According to PBEsol on r2SCAN+rVV10 geometries, a vacuum-separated ZrO₂ (101) slab containing 6 cation planes and constructed from the tetragonal structure (space group P42/nmc) (orientation referred to a 3.6 Å × 3.6 Å × 5.2 Å cell, uncovered faces, each 45 Å² cell containing 1 Be in place of central-layer Zr plus 1 O vacancy) (remark: not checked against measurements; the doped film is only metastable) has an E_sol per Be (wurtzite BeO → monoclinic ZrO₂) of 2.403 eV per Be and an absolute change in vacuum-level offset upon doping of 0.27 eV.
According to r2SCAN on r2SCAN+rVV10 geometries, a vacuum-separated Hf₀.₅Zr₀.₅O₂ (101) slab containing 6 cation planes and constructed from the tetragonal structure (space group P42/nmc) (indexed on a 3.6 × 3.6 × 5.2 Å cell, Hf and Zr in alternate planes, bare, 1 Be for Hf and 1 O vacancy per 45 Å² cell, dopants in the outermost cation layer) (remark: not checked against measurements; the doped film is only metastable) has an E_sol per Be (wurtzite BeO → monoclinic HfO₂) of 0.911 eV per Be and a vacuum-level step change ΔΔE_vac (doped minus undoped, dopant side minus opposite side) of -0.06 eV.